Simulation summary

TiGeO4 (space group P-421m), -2.25% biaxial strain in the (001) plane, other dimensions held
functional: r²SCAN
average nearest-neighbour interatomic distance: 1.877 Å
shortest Ti–X distance (X in the first shell): 1.913 Å
first-shell Ti bond distance (max.): 1.947 Å

MoCrBi4 (space group C2), uniaxial [001] strain of +3%, laterally clamped
functional: GGA-PBEsol
average nearest-neighbour interatomic distance: 2.816 Å
shortest Mo–X distance (X in the first shell): 2.789 Å
first-shell Mo bond distance (max.): 2.853 Å

Ca3Pb (space group Pm-3m), uniaxial [001] strain of +1.6%, laterally clamped
functional: GGA-PBEsol
average nearest-neighbour interatomic distance: 3.530 Å
shortest Pb–X distance (X in the first shell): 3.530 Å
first-shell Pb bond distance (max.): 3.559 Å

GeSnS2Se2, sheet
functional: GGA-PBEsol
average nearest-neighbour interatomic distance: 2.497 Å
distance between the outermost atomic planes: 3.109 Å
unit-cell parameter a: 3.613 Å
b-axis length: 6.249 Å
mean distance between the germanium site and the 6 closest atoms: 2.519 Å

FePt3 (space group P4/mmm), +1.6% uniaxial strain along [001], other dimensions held
functional: GGA-PBEsol
average nearest-neighbour interatomic distance: 2.734 Å
shortest Pt–X distance (X in the first shell): 2.734 Å
first-shell Pt bond distance (max.): 2.741 Å

SnTi2O6 (space group C2), +1.5% (001) biaxial strain, out-of-plane dimension fixed
functional: GGA-PBEsol
average nearest-neighbour interatomic distance: 1.819 Å
shortest Ti–X distance (X in the first shell): 1.802 Å
first-shell Ti bond distance (max.): 1.815 Å

Ti3V2N5 (space group R-3m), uniaxial [0001] strain of +3%, laterally clamped
functional: r²SCAN
average nearest-neighbour interatomic distance: 2.109 Å
shortest N–X distance (X in the first shell): 2.102 Å
first-shell N bond distance (max.): 2.136 Å

Zr3AlC2 (space group P63/mmc), at the lattice parameters of Ti3AlC2
functional: GGA-PBEsol
average nearest-neighbour interatomic distance: 2.244 Å
mean first-shell distance at the Zr site: 2.173 Å

TiCo6Ge6 (space group P6/mmm), -3.6% (11-20) biaxial strain, out-of-plane dimension fixed
functional: GGA-PBEsol
average nearest-neighbour interatomic distance: 2.340 Å
shortest Ti–X distance (X in the first shell): 2.466 Å
first-shell Ti bond distance (max.): 3.086 Å

HfTa3C4 (space group Pm-3m), +3% (111) biaxial strain, out-of-plane dimension fixed
functional: GGA-PBE
average nearest-neighbour interatomic distance: 2.302 Å
shortest Hf–X distance (X in the first shell): 2.302 Å
first-shell Hf bond distance (max.): 2.302 Å

BiSb3Se6, two-dimensional crystal
functional: GGA-PBE
average nearest-neighbour interatomic distance: 2.652 Å
unit-cell parameter a: 4.026 Å
mean first-shell distance at the Se site: 2.722 Å

monoclinic LiYO2 (space group P21/c), -3.6% uniaxial strain along [010], other dimensions held
functional: GGA-PBEsol
average nearest-neighbour interatomic distance: 1.942 Å
shortest Y–X distance (X in the first shell): 2.173 Å
first-shell Y bond distance (max.): 2.316 Å